crystal	symmetry	theory	remark	result
KHf$_2$Zr$_2$N$_5$	#166	PBEsol	-	formation enthalpy -1.7 eV atom⁻¹
B$_3$AsO$_6$	#5	r²SCAN+rVV10	-	volume 10 A^3/atom
ScInSe$_2$	#166	HSE06+D3	-	volume 24 A^3/atom
BaZr$_{12}$C$_9$O$_6$	#12	r2SCAN	-	formation enthalpy -1.9 eV atom⁻¹
Sr$_3$YBiSe$_3$	#217	HSE06	-	calculated minimum vertical gap between the valence and conduction bands 1.26 eV; calculated electronic band gap E$_g$ with SOC included 0.86 eV
kesterite Cu$_2$BeSnSe$_4$(112) slab	-	r2SCAN	may be polar	surface energy γ 0.5 J/m²
Pt$_2$InSb	#187	r2SCAN	-	magnetic moment per atom 0.0 Bohr magnetons per atom
DyIn3O6	Pcca	r2SCAN	4f moments left out	magnetic moment per atom 0.0 Bohr magnetons per atom